First-principles data

Calculations on diffusion of interstitial Fe in WSi2 (tungsten disilicide) (No. 139) with RPBE on r2SCAN geometries (remark: not checked against measurements; a lower path may be missing) yield a migration barrier E_m (∥ [001]) of 2.95 eV and a migration barrier in all three dimensions of 3.18 eV.
Calculations on a parallel bilayer of boron phosphide sliding from Ab Bc to Ab Ca stacking (stacking written from the bottom layer up, anion sites capitalized) with r2SCAN+rVV10 (remark: not checked against measurements) yield a change in the electrostatic potential rise from the vacuum below to the vacuum above of -271.3 mV, a reversible 2D polarisation P_⊥ (half the absolute change in perpendicular dipole moment per unit area) of 1.201 pC/m, an interlayer BE of 16.21 meV/Å², a sliding energy barrier of 8.21 meV per unit cell, a sliding energy barrier per unit area of 0.926 meV/Å² and a theoretical shear strength for interlayer slip of 250 MPa.
Calculations on nickel interstitial in amorphous Y2O3 (total cell charge 0, mean over cells of the lowest-energy site) with r2SCAN meta-GGA (remark: this method missed its lab check; a learned potential made the glass) yield a nearest-neighbor distance of Ni of 1.85 Å.
With r2SCAN+rVV10 + harmonic transition-state theory on rescaled rev-vdW-DF2 geometries and vibrations, we obtain for the inward O diffusion step at the CoAl(110) surface terminated by Al and Co (O_ads → O_sub for the weakest-bound of 3 adatoms per cell (4.4 atoms nm⁻²), minimum-energy sites, subsurface site taken within the first 2.15 Å, coadsorbates staying on the surface) (remark: not checked against measurements; the slab may have a lower magnetic state; a lower route may have been missed; the saddle leads to a state with another adatom moved) a log₁₀(k/s⁻¹) at 200 °C of -12.6, a log₁₀(k/s⁻¹) at 300 °C of -8.2 and a log₁₀(k/s⁻¹) at 400 °C of -5.0.
With HSE06 on r2SCAN+rVV10 geometries, we obtain for Mg/Hf co-substituted wurtzite GaN with cation-site fractions of 16.7% Mg and 16.7% Hf ((0001) epitaxial film, biaxial strain of -2%, alloy modelled by one Ga32Mg8Hf8N48 SQS, spatially uniform P reversal passing through hexagonal BN-like layers) a calculated bandgap energy (at the transition state) of 2.70 eV.
Calculations on a Sb interstitial in CoSi2 (cobalt disilicide) (No. 225) with PBEsol on r2SCAN geometries (remark: not checked against measurements; a lower, disordered structure isn't counted; it pushes an atom of Co off its site) yield a heat of solution of Sb from bulk antimony of 3.52 eV.
With ωB97M-V//r2SCAN+rVV10, we obtain for acetone adsorbed on Si(111), with one H on each top Si atom (coverage 0.87 per nm², reacted: C3H7O (with H from the surface, on Si)) (remark: not checked against measurements; other products may be lower) a reactive adsorption energy E_ads vs. gas-phase adsorbate (more negative = stronger binding) of -1.72 eV.
Calculations on the Si–Si bond-breaking reaction between HF2⁻ and Si(SiH3)(SnH3)(OH)-SiH3, a cluster model for SiGeSn, in water (3 extra explicit H2O, [etchant] = 1 M, associative pathway) with ωB97M-V/C-PCM//B3LYP-D4 (remark: this method missed its lab check) yield a Gibbs free energy barrier at 25 °C (largest rise from the reactants or any preceding minimum) of 71.7 kJ/mol and a base-10 logarithm of the per-bond Eyring rate in s⁻¹ at 25 °C and an etchant concentration of 1 mol L⁻¹ of 0.2.
Calculations on an In adatom on Ag(100) with r2SCAN+rVV10 (remark: this method missed its lab check on metal adatoms) yield an atomic adsorption energy with respect to the isolated atom (negative means binding) of -2.773 eV.
With B3LYP-D4/C-PCM, we obtain for the first transition state in the aqueous oxidation of the Si-Si bond of Si(OH)F-Si on an edge of a ten-atom cage cut from silicon and capped with H, as on a (100) face (a cluster model of silicon) by H2O2 with HCl (3 further explicit waters, etchant at 1 mol/L, its parts already together, multistep oxidation; at this point: Si-O forms and 2 H transfers) a Si-Si bond distance (bond to the leaving group) of 2.364 Å, an imaginary frequency magnitude of 419 1/cm, a length of the forming Si–O bond of 1.938 Å and a bond angle between the attacking and departing groups of 88 degrees.
With r2SCAN on HSE06 geometries, we obtain for a Ca-for-Sn substitution in rutile stannic oxide (No. 136) (charge 0, spin 1, about C2v symmetry, nucleus: Sn with 6 O at 2.00 to 2.13 Å, 2.13 Å from the atom with the most spin, mean of 2 alike) a spin-up minus spin-down electron count in the atom's Voronoi cell of -0.007 electrons.
With ωB97M-V/SMD//B3LYP-D4, we obtain for the intermediate in the aqueous oxidation of the Si-H bond of Si(SiH3)3-H (a cluster model of silicon) by HO2⁻ (1 further explicit water, etchant at 1 mol/L, multistep oxidation; at this point: adduct) a Si–H(leaving group) Wiberg bond index of 0.71, an IAO atomic charge at the Si centre of 0.25 e, a q_IAO(leaving H) of -0.28 e and a Si-O Wiberg bond order (new bond) of 0.34.
With HSE06-D3//r2SCAN+rVV10, we obtain for XeF2 on the aminated (001) surface of monoclinic HfO2, carrying 3.8 bridging NH2 and 3.8 bridging OH groups per nm² (coverage 0.95 per nm², reacted: split into Xe (unbound) and 2 × F (on Hf), 2 Xe-F bonds opened) (remark: not checked against measurements; the surface is metastable, as it has a lower form; other products may be lower) a reactive adsorption energy E_ads vs. gas-phase adsorbate (more negative = stronger binding) of -3.43 eV.
With r2SCAN+rVV10 on rescaled rev-vdW-DF2 geometries, we obtain for a layer of atomic O on the Si-terminated hexagonal MoSi2(10-11) surface (O areal density 5.6 atoms nm⁻²) (remark: the same calculation in rev-vdW-DF2 missed its lab check on pure metals) an average O adsorption energy referenced to gaseous H2O less H2, negative if exothermic of -1.31 eV.
With r2SCAN+rVV10, we obtain for the reaction CCTBA → CO* + C11H10Co2O5* (dissociative adsorption) on W(110) surface, no adsorbates or surface termination groups (A = 1.13 nm² per surface cell) a zero-point energy correction to the reaction energy from the separated reactants to the product of -0.13 eV.
With PBE0-D3(BJ)//ωB97X-D3(BJ), we obtain for the reactant complex of the gas-phase ligand exchange Nb(CH3O)5 + Zn(C2H5)2 → Nb(C2H5)(CH3O)4 + Zn(C2H5)(CH3O) (singlet) (remark: not checked against measurements) a ΔH_298 with respect to the isolated reactants of -39.3 kJ/mol.
Calculations on the etch step (*N)SiF3 + Cl(g) → *N• + SiClF3(g) (Cl• breaking the last Si-N back bond, from the Si side; once the site has reacted with 2 HF) on β-Si3N4(0001) (θ_F = 6.0 nm⁻², θ_NH = 6.0 nm⁻²) (surface area of 1.50 nm² per cell) with transition-state theory on r2SCAN+rVV10 (remark: this method missed its lab check on barriers; semilocal DFT tends to lower or remove radicals' barriers; without the halogen atom's spin-orbit coupling) yield a log10 of the reaction rate per free site (s⁻¹) from the gas at 1 Torr and 250 °C of 3.7 and a log10 of the reaction rate per free site (s⁻¹) from the gas at 1 Torr and 600 °C of 3.7.
With rev-vdW-DF2, we obtain for the reaction MoCp2Cl2* → Mo(cyclo[CCHCHCHCH])CpCl2* + H* on Mo(110) precovered with 3.4 C2H5 per nm² (in-plane cell area 1.75 nm²) (remark: this method missed its lab check on clean surfaces' barriers; an adsorbed state may be short-lived; it may split as it lands; further bonds break past the saddle) an activation barrier relative to the adsorbed reactant of 0.01 eV.
Calculations on the AbC AbC-stacked PtSSe/ZrS2 heterobilayer with PtSSe on top, ordered S-Pt-Se from the bottom (sites labeled bottom to top, uppercase for anions and lowercase for cations, strained to the same lattice parameter) with rev-vdW-DF2 with spin-orbit coupling (remark: not checked against measurements) yield a calculated bandgap energy of 0.53 eV.
With r2SCAN+rVV10, we obtain for a slab model of the monoclinic ZrO2 (001) surface (P21/c, free-standing, 6 cation layers) (p(2×1), clean surfaces, 1 Al on Zr sites plus 1 H interstitial per 54 Å², dopants one cation layer below the surface) (remark: not checked against measurements) a solution energy (corundum and H2O consumed, monoclinic ZrO2 formed) of -0.065 eV per Al and a change in vacuum-level offset upon doping (face nearer the dopants minus far face) of -0.11 eV.
With r2SCAN meta-GGA, we obtain for a Ga atom (bonded to 4 O; 2.86 Å from the defect) at an O vacancy holding one H (charge -1; as H on metal; the missing O was bonded to 3 Ga; nearest metals Ga at 1.9 Å, Ga at 2.2 Å, Ga at 2.5 Å, Ga at 2.5 Å and Ga at 2.9 Å) in amorphous ternary oxide containing indium and gallium in a mole ratio of 1 to 2 (remark: such values missed their lab check; a learned potential made the glass; metals trap two of the electrons, and in HSE06 such forms are almost never as stable as charge +1; includes a lasting rearrangement of the glass; the sign means little, as η is near 1) a ⁷¹Ga C_Q of 18.4 MHz and a η_Q of 0.96.
With HSE06 ΔSCF on r2SCAN+rVV10 geometries, we obtain for a C atom (bonded to 2 H, C and S) of intact adsorbed EtSH on clean 4H-SiC(11-20) surface (0.93 nm⁻² coverage) (remark: its lab check passed, but had no case like this; at best metastable, as a reacted form is lower; less sure, as electrons probably drifted into a level that the hole pulls down) a C 1s core-level binding energy (CLBE, from the surface's pre-adsorption vacuum level, aligned to one measured peak) of 291.30 eV and a ΔBE(C 1s) vs. the substrate peak of 3.41 eV.
Calculations on SiH3Cl on MnP-type RhSi(011) (axes b < a < c), Si termination, precovered with 8.8 Cl per nm² (in-plane cell area 1.58 nm²) with optB88-vdW//rev-vdW-DF2 (remark: the same calculation in rev-vdW-DF2 missed its lab check on clean surfaces; an adsorbed state may be short-lived; it binds differently on the clean surface) yield a change in adsorption energy relative to the clean surface (positive = weaker binding) of 0.18 eV.
Calculations on a Ge atom (bonded to 4 Si at 2.38 to 2.40 Å; 3.9 Å from the defect's centre; 0.7 Å into the Si0.5Ge0.5 from the interface) at a Si vacancy (charge 0; 2.0 Å into the Si from the interface) in a stack of fully strained Si0.5Ge0.5 epilayer on (001)-oriented silicon with HSE06 ΔSCF (remark: atoms' shifts narrowly missed their lab check; one small model of the interface) yield a Ge 2p binding energy shift referenced to the average in the interior of defect-free Si0.5Ge0.5 of -0.08 eV.